Calculated properties

beta-Sn3N4 (P63/m); MACE-MPA-0 (machine-learned potential); V/N: 17.1 Å³/atom